Computed values

Zr6ON2 (space group P-31m); r2SCAN; shear modulus 93 GPa; E-modulus 236 GPa
hcp Gd (space group P63/mmc); r2SCAN; shear modulus 26 GPa; E-modulus 63 GPa [measured: shear modulus = 22.3 GPa, Young's modulus = 55.5 GPa]